crystal	space group	system	functional	result
Ga2TeSe	R3m, No. 160	(11-20)-oriented surface	r2SCAN	specific surface energy 0.51 J m⁻²
BaSnAs2	I4/mcm, No. 140	-	HSE06 with spin-orbit coupling	computed electronic band gap 0.13 eV